Calculated properties

PBE0-D3(BJ)//ωB97X-D3(BJ) predicts that dissociative electron capture by gaseous GeF(OH)2 to give Ge(OH)2⁻ and atomic fluorine (remark: not checked against measurements) has a thermochemical onset at 0 K of 2.97 eV.
ωB97X-D3(BJ) predicts that gaseous SiCl2(OH2)⁻ (doublet, in loosely held pieces, anion of: aquadichlorosilicon) has a Hirshfeld charge q(Si) of -0.25 e, a Hirshfeld partial charge on each chlorine atom of -0.31 e, an integrated spin density on the Si atom (Hirshfeld partitioning) of 0.83 and a Hirshfeld spin on each Cl of 0.08.
HISS + transition-state theory with r2SCAN prefactors gives a-In-Ga-O (In:Ga = 3:1) containing an H_i defect (180-atom supercell, sample 1) (remark: a learned potential made the glass; the activation energy is too high, to judge by measurements; the highest saddle's energy is only estimated) a log₁₀ Dq (cm² s⁻¹), q = +1, at 100 °C of -18.9, a log₁₀ Dq (cm² s⁻¹), q = +1, at 200 °C of -15.1, a log₁₀ Dq (cm² s⁻¹), q = +1, at 300 °C of -12.6 and a log₁₀ Dq (cm² s⁻¹), q = +1, at 400 °C of -10.9.
ωB97M-V/SMD//B3LYP-D4 gives the aqueous cleavage of the Ge-Si bond of GeH2(OH)-SiH3 (a cluster model of SiGe) by OH⁻ (3 further explicit waters, etchant at 1 mol/L, associative path) (remark: this method missed its lab check; ωB97M-V's barriers for Ge and SiGe are far above those from measured etch rates) a largest free energy barrier at 25 °C measured from the reactants or any preceding minimum of 87.6 kJ/mol, a base-10 logarithm of the per-bond Eyring rate in s⁻¹ at 25 °C and an etchant concentration of 1 mol L⁻¹ of -2.6 and a log10 of the dilute-limit bimolecular TST rate constant per bond in M⁻¹ s⁻¹ at 25 °C of -2.6.
RPBE-D3//r2SCAN+rVV10 gives adsorbed BF3 on amorphous HfO2 at an OH coverage of 6.7 groups per nm² (molecular adsorption, coverage 0.84 nm⁻²) (remark: not checked against measurements; one small patch, and a learned potential made the glass; a bond of the surface opens) a binding energy to the surface (negative if bound) of -1.38 eV.
r2SCAN+rVV10//rev-vdW-DF2 gives adsorbed H2 on Mo(110) with preadsorbed CO at 7.1 per nm² (surface cell area 1.12 nm²) (remark: the same calculation in rev-vdW-DF2 missed its lab check on clean surfaces; it may split as it lands) a shift in adsorption energy vs. the clean surface (positive if weaker) of 0.17 eV.
transition-state theory on ωB97M-V//r2SCAN+rVV10 predicts that the reaction O-H* + Ru(chd)(CO)3 → O-Ru(CO)3(chd·H)* (Ru(chd)(CO)3 = tricarbonyl(1,3-cyclohexadiene)ruthenium) at a full inhibitor layer of trimethoxy(propyl)silane (bound by Si(nPr)(OMe)3 + H* → SiC5H13O2* + CH4O; 2.8 per nm²) on a-SiO2 with an OH site density of 4.1 sites/nm² (at a gas pressure of 10 Pa, in a 1.45 nm² simulation cell) (remark: not checked against measurements; from a constrained structure, not a true saddle; one patch of a glass that a learned potential made; the slab has a lower form; with estimated vibrations) has a log10(k/s⁻¹) from the adsorbed state at 250 °C of -42.3.
CCSD(T)//ωB97X-D3(BJ) predicts that the gas-phase dissociation SnH2Me → SnH2 + CH3 (remark: not checked against measurements) has a BDE at 0 K of 1.70 eV.
GGA-PBEsol gives the Ge_{Si} defect in CoSi (cobalt silicide) in P213, cubic (remark: not checked against measurements) a ΔEf relative to the most stable Ge site (Co-rich limit set by E_f = 0 for a native defect) of 0.00 eV, a ΔEf relative to the most stable Ge site (Si-rich limit set by E_f = 0 for a native defect) of 0.00 eV and a formation energy relative to the most stable Ge site, at the midpoint of the chemical potential range of 0.00 eV.
PBEsol on HSE06 geometries predicts that the V_{Si}–O_{C} complex in 4H-CSi (4H phase, 0 charge state, spin-1 state, on the C h site and the Si k site, near-Cs symmetry) (remark: such values missed their lab check; not corrected for spin contamination) has a spin-spin contribution to the zero-field splitting D of 1597 MHz and a magnitude of the zero-field splitting parameter E (spin-spin contribution only) of 175 MHz.
a collision-limit estimate on ωB97M-V//PBE0-D3(BJ) predicts that the gas-phase reaction MgPhCl → MgCl + Ph (remark: not checked against measurements) has a log10 k∞ (s⁻¹), upper bound, 200 °C of -16.2, a log10 k∞ (s⁻¹), upper bound, 300 °C of -10.2 and a log10 k∞ (s⁻¹), upper bound, 400 °C of -6.0.
r²SCAN gives the Co_{i} defect in rock-salt MgO (remark: a lower state may be missing) a Co local moment for q = +2 (PAW sphere) of 2.33 μ_B, a Co local moment for q = +1 (PAW sphere) of 1.76 μ_B and a Co local moment for q = 0 (PAW sphere) of 0.95 μ_B.
ωB97M-V//ωB97X-D3(BJ) gives gaseous Ir(cyclo[CH2CHCHCHCHCH])(EtCp) a spin multiplicity M of the ground electronic state of 2.
scalar-relativistic PBE0 gives a single gas-phase pair of neutral Sb and Te atoms (lowest electronic state found, relative to the separated-atom limit) (remark: not checked against measurements) a pair potential V(r) at r = 2.4 Å of -2.531 eV.
HSE06 on r2SCAN geometries predicts that an O atom (bonded to 2 In, 1 Ga and 1 Zn; 3.76 Å from the defect) at an O vacancy holding one H (charge +1; as H on metal; the missing O was bonded to 3 In and 1 Ga; nearest metals In at 1.9 Å, In at 2.2 Å, In at 2.6 Å, Ga at 2.7 Å and In at 3.8 Å) in a-In–Ga–Zn–O with cation ratio In:Ga:Zn = 3:2:1 (remark: such values missed their lab check; a learned potential made the glass) has a C_Q(¹⁷O) of -2.55 MHz.
ωB97M-V/SMD//B3LYP-D4 predicts that the aqueous cleavage of the Si-Si bond of SiH2(OH)-SiH2BH3⁻ (a cluster model of boron-doped silicon) by HF (microsolvated by 3 extra waters, 1 mol/L etchant, associative route) (remark: this method missed its lab check) has a ΔEel(separated reactants → reactant complex) of -35.2 kJ/mol, an E_elec rel. to isolated reactants (TS1, Si-F formation, 2 × H transfer) of 11.6 kJ/mol, an electronic energy of the intermediate (IM, adduct) relative to the separated-reactant asymptote of 3.5 kJ/mol, an electronic energy of the second transition state relative to the separated reactants (Si-Si breaks and H transfer) of 82.6 kJ/mol and a relative electronic energy of the product complex (separated reactants set to zero) of -151.7 kJ/mol.
LC-ωPBE gives a Si dangling bond (backed by three C) near the interface of SiO2 on 4H-SiC(11-20) (0.8 Å into the 4H-SiC from interface 1, total charge 0, reaction: Si• + H2 → Si-H + H) (remark: one path at one site in one model; the same calculation in HSE06 missed its lab check) a ΔEIS vs. DB⁰ + H2(g) of 0.12 eV, an energy at the top of the minimum-energy path relative to the unreacted neutral dangling bond and isolated H2 of 0.79 eV, a final-state energy, EFS, with the bare neutral dangling bond and H2 in the gas phase as the energy zero of 0.62 eV and a ΔE(∞), reactants and products each at infinite separation of 0.55 eV.
CCSD(T)//ωB97X-D3(BJ) gives the gas-phase dissociative ionization e⁻ + RhH(PF3) → Rh(PF3) + H⁺ + 2 e⁻ (remark: not checked against measurements) a thermochemical onset at 0 K of 16.49 eV.
rev-vdW-DF2 gives h-BN (monolayer, free-standing), defect: Sb_B a most stable charge state for EF at midgap of 0.00 e.
r2SCAN+rVV10 gives ZrO2 with the monoclinic P21/c structure and 6.25% cationic substitution by Ce (εxx = εyy = +3% referred to the polar phase's (111) plane, this phase's own lowest-energy orientation, one SQS realization, Zr30Ce2O64) (remark: not checked against measurements) a smallest pseudocubic lattice constant of 5.027 angstrom, an intermediate pseudocubic lattice parameter of 5.181 angstrom and a length of the longest pseudocubic cell edge of 5.385 angstrom.
HSE06 on r2SCAN+rVV10 geometries predicts that wurtzite AlN with B on 16.7% of the cation sites ((0001) film at -1% biaxial strain, one quasi-random Al40B8N48 cell) (remark: this method missed its lab check) has a calculated band-gap energy (counting any defect levels) of 5.91 eV.
ωB97X-D3(BJ) (ωB97X-V for some structures) gives WCl6 + CH3CH(CH3)OH → W(CH3CH(CH3)O)Cl5 + HCl (protonolysis, gas phase) a ΔS‡(298 K, 1 bar) relative to separated reactants on the singlet surface of -170.2 J/(mol K) and a ZPE(TS) − ΣZPE(isolated reactants) for the singlet path of -9.5 kJ/mol.
LAK on r2SCAN geometries gives an In atom (neighbours O at 2.11, 2.12, 2.14, 2.15 and 2.28 Å; nearest metal Ga at 3.15 Å; 4.41 Å from the defect) at an O vacancy (charge +1; the missing O was bonded to 1 In and 2 Ga; nearest metals Ga at 1.9 Å, Ga at 2.0 Å, In at 2.5 Å, In at 2.9 Å and Ga at 3.2 Å) in amorphous In-Ga oxide (In:Ga = 1:1) (remark: not checked against measurements; a learned potential made the glass; it may ionize in a larger cell; the isotropic part lacks core polarization; this form is never the stable one in HSE06) an isotropic hyperfine parameter a for In-115 of 123 MHz, an A_min(¹¹⁵In) (hyperfine principal value of smallest magnitude) of 119 MHz, an intermediate-magnitude principal value of the ¹¹⁵In hyperfine tensor of 120 MHz and a strongest principal hyperfine coupling to the indium-115 nucleus of 129 MHz.
LAK on r2SCAN geometries predicts that an O atom (bonded to 3 In and 1 Zn; 3.11 Å from the defect) at an O vacancy (charge 0; the missing O was bonded to 3 In; nearest metals In at 1.8 Å, In at 1.9 Å, In at 2.5 Å, In at 3.2 Å and Zn at 3.5 Å) in a-In–Ga–Zn–O with cation ratio In:Ga:Zn = 2:1:2 (remark: such values missed their lab check; a learned potential made the glass) has a C_Q(¹⁷O) of 1.55 MHz.